Computed values

compound & space group & method & remark & magnetic moment [μB/atom] \\
\hline
CaAg4Ga2 & #139 & r²SCAN & - & 0.00 \\
Zn2Ge2AsP3 & #5 & r²SCAN & - & 0.00 \\
GdScO3 & Pnma & HSE & the magnetic order is undecided & 0.00 \\
TiV2 & #191 & r²SCAN & the magnetic order is undecided & 0.19 \\
inverse spinel nickel(II) aluminate & #74 & r²SCAN+U & - & 0.00 \\
Sc2HfN3 & #164 & r²SCAN & - & 0.00 \\
CrVO4-type VPO4 & Cmcm & r²SCAN+U+rVV10 & - & 0.00 \\
pavonite (AgBi3S5) & - & HSE & - & 0.00 \\
Li5Zr3S8 & R-3m & r²SCAN & - & 0.00 \\
ZrTaSb & #62 & r²SCAN & - & 0.00 \\
ScTi9N9 & #2 & r²SCAN & - & 0.00 \\
CsSe4 & #57 & r²SCAN+rVV10 & - & 0.00 \\